At the DFT-HSE06 level, the (C(O) + Nb(Zr)) complex in monoclinic ZrO2 (charge -2, spin 1/2, on the O site with 4 Zr at a mean 2.21 Å, about C1 symmetry, nucleus: Zr with 7 O at 2.06 to 2.27 Å, 3.46 Å from the atom with the most spin) shows a Voronoi spin population of the atom of 0.005 electrons, an integrated s spin density inside the atomic PAW sphere of 0.001 electrons and a Nd↑ − Nd↓ in the atom's PAW sphere of 0.004 electrons. At the r2SCAN on HSE06 geometries level, Ca on Hf's site next to interstitial Cu in monoclinic HfO2 [P21/c] (charge 0, spin 1/2, about C1 symmetry, nucleus: Hf with 7 O at 2.05 to 2.22 Å and 1 Cu at 2.58 Å, 2.58 Å from the atom with the most spin) shows a Voronoi spin population of the atom of -0.006 electrons. At the r2SCAN on HSE06 geometries level, the Re(Si) defect in 4H-SiC (4H polytype, charge +1, spin 1, on the quasi-cubic site of Si, about C3v symmetry, nucleus: C with 3 Si at 1.90 to 1.91 Å and 1 Re at 1.99 Å, 1.99 Å from the atom with the most spin) shows a Voronoi spin population of the atom of 0.055 electrons. According to r2SCAN on HSE06 geometries, Ti on Hf's site next to a vacancy of Si in HfSiO4 [I41/amd] (charge -1, spin 1/2, about C2v symmetry, nucleus: Si with 4 O at 1.62 to 1.64 Å, 4.28 Å from the atom with the most spin, mean of 2 alike) has a Voronoi spin population of the atom of 0.000 electrons. At the DD-PBE0 on HSE06 geometries level, the Tc(Si) defect in alpha-quartz SiO2 [P3_221, trigonal] (charge +1, spin 1, about C2 symmetry, nucleus: Si with 4 O at 1.59 to 1.67 Å, 3.21 Å from the atom with the most spin, mean of 2 alike) shows a Voronoi spin population of the atom of 0.006 electrons. At the DD-PBE0 on HSE06 geometries level, Mn on Si's site in zinc-blende SiGe [F-43m] (an ordered alloy, charge -2, spin 5/2, about Td symmetry, nucleus: Si with 4 Ge at 2.39 to 2.40 Å, 7.88 Å from the atom with the most spin, mean of 12 alike) shows a Voronoi spin population of the atom of 0.005 electrons. According to DD-PBE0 on HSE06 geometries, the (F(O) + Ti(Hf)) complex in ordered Hf0.5Zr0.5O2 [Pc, monoclinic] (polar orthorhombic phase, Hf and Zr in alternate (001) planes, charge +2, spin 1/2, on the O site with 1 Hf and 2 Zr at a mean 2.11 Å, about C1 symmetry, nucleus: Zr with 7 O at 2.02 to 2.36 Å, 2.36 Å from the atom with the most spin) has a Voronoi spin population of the atom of -0.003 electrons. According to PBEsol on HSE06 geometries, the Os(Mg) defect in MgO (charge +1, spin 1/2, about D4h symmetry, nucleus: Os with 6 O at 2.07 to 2.14 Å, part of the defect and with the most spin) has a Voronoi spin population of the atom of 0.720 electrons. At the PBEsol on HSE06 geometries level, the Mn(Ti) defect in rutile (TiO2) (charge 0, spin 3/2, about D2h symmetry, nucleus: Ti with 6 O at 1.92 to 2.00 Å, 3.56 Å from the atom with the most spin, mean of 4 alike) shows a Voronoi spin population of the atom of 0.009 electrons. At the DD-PBE0 on HSE06 geometries level, the Ir(Ti) defect in tetragonal SrTiO3 [I4/mcm, tetragonal] (charge 0, spin 1/2, about C1 symmetry, nucleus: Ir with 6 O at 1.95 to 2.01 Å, part of the defect and with the most spin) (remark: some of the distortion may be the host's own) shows a Voronoi spin population of the atom of 0.621 electrons. At the r2SCAN on HSE06 geometries level, Hf on Al's site next to Zn on Al's site in alpha-Al2O3 [R-3c] (charge +1, spin 1/2, about C1 symmetry, nucleus: Hf with 6 O at 1.99 to 2.09 Å, part of the defect, 3.98 Å from the atom with the most spin) (remark: HSE06, which gave the structure, may spread the hole too far) shows a Voronoi spin population of the atom of -0.002 electrons. At the DFT-HSE06 level, the (Au(Si) + S(Si)) complex in Si (charge 0, spin 1/2, about Cs symmetry, nucleus: Si with 4 Si at 2.36 to 2.37 Å, 5.91 Å from the atom with the most spin, mean of 2 alike) shows a Voronoi spin population of the atom of 0.036 electrons, an integrated s spin density inside the atomic PAW sphere of 0.004 electrons, a p-projected spin magnetization within the atom's PAW sphere of 0.013 electrons and a Nd↑ − Nd↓ in the atom's PAW sphere of 0.001 electrons.